Within GGA-PBEsol, Cu2CdSnS2Se2 in P1 (P1 order with 50% unlike pairs) is found to have a ΔE_f of -0.37 eV atom⁻¹.

Within r²SCAN, cubic intermetallic AlYCu2 in Fm-3m is found to have a ΔE_f of -0.38 eV atom⁻¹.

WPt3Se8 in C2/m was studied in rSCAN (remark: doubtful: it includes the strain energy of another functional's geometry), where its ΔE_f equals -0.33 eV atom⁻¹.

orthorhombic In4AlAs4Sb in Imm2 was studied in r²SCAN, where its ΔE_f equals -0.38 eV atom⁻¹.

orthorhombic strontium yttrium sodium selenide (SrYNaSe3) in Cmcm was studied in PET-OMAD-S (machine-learned potential), where its ΔE_f equals -1.64 eV atom⁻¹.

Within r²SCAN, trigonal Ga4Al2PSb5 in P3m1 is found to have a ΔE_f of -0.25 eV atom⁻¹.

triclinic C8H6N2O2S4 in P-1 was studied in PBEsol+D3(BJ) (remark: doubtful: it includes the strain energy of another functional's geometry), where its ΔE_f equals -0.21 eV atom⁻¹.

tetragonal intermetallic TiRh4Al5 in P4/mmm was studied in rSCAN (remark: doubtful: it includes the strain energy of another functional's geometry), where its ΔE_f equals -1.01 eV atom⁻¹.

Within GGA-PBEsol, Nb2GaC MAX phase in P63/mmc is found to have a ΔE_f of -0.62 eV atom⁻¹.

Within GAM, Cd2HgO3 in Imm2 is found to have a ΔE_f of -0.65 eV atom⁻¹.

Within PET-OMat-S (machine-learned potential), cubic rubidium sodium iron bromide (Rb2NaFeBr6) in Fm-3m (remark: not the ground state) is found to have a ΔE_f of -1.32 eV atom⁻¹.

rhombohedral CaZnSeTe in R3m was studied in AM05, where its ΔE_f equals -0.83 eV atom⁻¹.

tetragonal titanium silicide (Ti2Si3) in P-4c2 was studied in PET-OMat-S (machine-learned potential), where its ΔE_f equals -0.23 eV atom⁻¹.

MgZr6Al in Amm2 was studied in r²SCAN, where its ΔE_f equals -0.15 eV atom⁻¹.

orthorhombic ScOI in Pmmn was studied in r2SCAN+rVV10, where its ΔE_f equals -2.96 eV atom⁻¹.

monoclinic cesium vanadium chloride (CsVCl6) in C2/m was studied in r²SCAN, where its ΔE_f equals -1.50 eV atom⁻¹.